Calculated properties

[HSE06] K2Al2Ti3O10 [C2/m]: computed minimum direct band gap = 3.48 eV
[r²SCAN] Ca2PdGe2 [Immm]: D_calc = 5.07 g/cc, energy relative to the most stable decomposition products = 51 meV/atom, E_coh = 3.95 eV/atom, density of states at the Fermi level = 0.45 per eV per atom